DFT results

Q: What does PBEsol give for β-Si3N4 (P63/m) (+2.4% uniaxial strain along [1-100], other dimensions held) (remark: doubtful)?
A: The CBM effective mass is 0.50 m_0.
Experiment gives Si3N4 (amorphous) an electron mass of 0.5 m_e (film, approximate value).

Task: estimate the PBE+D3 result for Cd<sub>7</sub>HgSe<sub>6</sub>Te<sub>2</sub> (Amm2, orthorhombic) (remark: doubtful: the gap is so narrow that the bands may be inverted).
Answer: CBM effective mass 0.03 m_0

Q: What does PBE give for TlYS2 (R-3m) (on the lattice of TlBiS2)?
A: The CBM effective mass is 1.34 m_0.

Task: estimate the RPBE result for the lanthanum lead tantalum oxide LaPb<sub>2</sub>TaO<sub>6</sub> (Pmm2, orthorhombic).
Answer: CBM effective mass 0.43 m_0

Task: estimate the PBE result for Na<sub>2</sub>Si<sub>2</sub>O<sub>5</sub> (disodium disilicate) (Ccc2, orthorhombic) (+1% biaxial strain in the (001) plane, other dimensions held).
Answer: CBM effective mass 0.51 m_0

Q: What does GLLB-SC give for Ca<sub>4</sub>P<sub>2</sub>O (I4/mmm, tetragonal) (+0.75% biaxial strain in the (110) plane)?
A: The CBM effective mass is 0.34 m_0.

Q: What does PBE give for Bi3PO7 (P-1)?
A: The CBM effective mass is 0.67 m_0.

Task: estimate the PBE result for Zn<sub>3</sub>P<sub>2</sub>O<sub>8</sub> (C2/c, monoclinic).
Answer: CBM effective mass 0.44 m_0